compound	symmetry	case	method	cell volume per atom [Å³/atom]
hexagonal MoPt₃	P6₃/mmc	-	r²SCAN	15.2
rhombohedral ScInN₂	R3̄m	-	LDA	11.6
tetragonal TiCuGa₂	P4/mmm	-	HSE06	14.4
monoclinic YAgSe₂	P2/m	-	PET-OMat-S (machine-learned potential)	26.6
orthorhombic InGaPSb	Pmm2	under biaxial strain of +3% in the (100) plane	PET-OMat-S (machine-learned potential)	29.2
SrRu2S4O2	C2	-	r²SCAN+SOC	18.9
MoSi2-type Au2Al	I4/mmm	+2% biaxial strain in the (110) plane	HSE06	16.6
tetragonal ScBiO₂I₂	P4mm	-	r²SCAN+D3(BJ)	22.7